First-principles data

Calculations on Ti4Al2CN in P-3m1 with PBE yield a density of states N(E) averaged over approximately EF ± 0.2 eV of 0.463 states/eV per atom. With PBE, we obtain for the Ti-W-Ru compound TiWRu2 in P4/mmm a density of states N(E) averaged over approximately EF ± 0.2 eV of 0.743 states/eV per atom and a mean Fermi velocity ⟨vF⟩ of 4.324 10⁵ m/s. With PBEsol, we obtain for the Nb-Mo compound Nb3Mo5 in C2/m a density of states N(E) averaged over approximately EF ± 0.2 eV of 0.527 states/eV per atom. Calculations on niobium vanadium nitride (Nb4VN5) in I4/mmm with PBEsol yield a density of states N(E) averaged over approximately EF ± 0.2 eV of 0.554 states/eV per atom, a spin polarization near EF of 16.16 % and a maximum spin magnetic moment on a single atom of 0.803 μB. Calculations on niobium tantalum carbide (NbTaC2) in P4/mmm with LDA yield a density of states N(E) averaged over approximately EF ± 0.2 eV of 0.339 states/eV per atom and a mean Fermi velocity ⟨vF⟩ of 8.544 10⁵ m/s. With PBEsol, we obtain for tantalum tungsten carbide (TaWC) in P3m1 a density of states N(E) averaged over approximately EF ± 0.2 eV of 0.326 states/eV per atom and a mean Fermi velocity ⟨vF⟩ of 6.760 10⁵ m/s. With LDA, we obtain for the Li-Ca compound Li2Ca in Fd-3m a density of states N(E) averaged over approximately EF ± 0.2 eV of 0.865 states/eV per atom, a Voigt–Reuss–Hill shear modulus of 7.86 GPa, an isotropic Young's modulus in the Voigt–Reuss–Hill (VRH) scheme of 20.57 GPa, an elastic modulus C11 of 26.99 GPa, an elastic modulus C12 of 13.52 GPa and an elastic modulus C44 of 8.70 GPa. Calculations on Al2O2Te in I4/mmm with vdW-DF-cx yield a density of states N(E) averaged over approximately EF ± 0.2 eV of 0.305 states/eV per atom. Calculations on zirconium molybdenum nitride (ZrMoN2) in P-6m2 (under 7.5 GPa) with PBE yield a density of states N(E) averaged over approximately EF ± 0.2 eV of 0.545 states/eV per atom. With GFN1-xTB (tight binding), we obtain for Ge4SnC3 in P3m1 (+1% biaxial strain parallel to (0001)) a density of states N(E) averaged over approximately EF ± 0.2 eV of 0.131 states/eV per atom, a total energy per atom referenced to zero strain of 1.991 meV per atom and an avg. in-plane stress (+ = tension) of 2.015 GPa. With optB86b-vdW, we obtain for InGaAsSb in P3m1 (constrained to the InGaPSb lattice) a density of states N(E) averaged over approximately EF ± 0.2 eV of 0.067 states/eV per atom. With WC, we obtain for copper nickel fluoride (CuNiF4) in Cmmm (-3% uniaxial deformation along [100]) a density of states N(E) averaged over approximately EF ± 0.2 eV of 0.811 states/eV per atom, a spin polarization near EF of 11.59 % and a maximum spin magnetic moment on a single atom of 1.591 μB.